DFT results

Q: What does LAK + Boltzmann transport with a constant mean free path give for LaCuSi in P63/mmc (r2SCAN structure) (remark: the same calculation in r2SCAN missed its lab check; the mean Hall coefficient's sign depends on the scattering that is assumed; so anisotropic that a polycrystal's value can lie far from the mean)?
A: The ordinary weak-field Hall coefficient at 295 K (negative if electron-like) (field along a) is -15.7 ×10⁻¹⁰ m³/C, the ordinary weak-field Hall coefficient at 295 K (negative if electron-like) (field along c) is -5.03 ×10⁻¹⁰ m³/C and the ordinary weak-field Hall coefficient at 295 K (negative if electron-like) (averaged over directions) is -12.2 ×10⁻¹⁰ m³/C.

Task: estimate the DFT-LDA result for In- and Nb-codoped o-HfO$_{2}$ (Pca2₁), In at 6.25% and Nb at 6.25% of the cation sublattice (cell relaxed to zero stress, single Hf$_{28}$In$_{2}$Nb$_{2}$O$_{64}$ SQS, all units switched together through Pbcm, oxygen penetrating the cation planes) (remark: the same calculation in r2SCAN+rVV10 missed its lab check; real films switch at far lower fields).
Answer: intrinsic coercive field from the path's steepest slope (forward) 17.8 MV/cm and intrinsic coercive field from the path's steepest slope (backward) 17.5 MV/cm

Q: What does GGA-PBEsol give for polar orthorhombic (Pca21) ZrO2 with Sr on 3.12% of the cation sites and compensating vacancies on 1.56% of the O sites ((111) film at -1% biaxial strain, one quasi-random Zr31SrO63 cell, uniform polarization reversal through the tetragonal structure) (remark: not checked against measurements)?
A: The switching barrier is 41.2 meV per formula unit, the energy of the reversed state relative to the start, with the dopants left in place is 27.8 meV per formula unit and the spontaneous polarization (half the charge switched along c) is 50.9 μC/cm².

Task: estimate the HSE result for a Si atom (bonded to 4 N at 1.69 to 1.80 Å; 2.0 Å into the amorphous Si3N4 from the interface at the N face (000-1) of GaN) in a stack of Si$_{3}$N$_{4}$/GaN (polar faces) (remark: one small model of the interface).
Answer: intrinsic-atomic-orbital (IAO) charge of Si (ground state) 1.42 e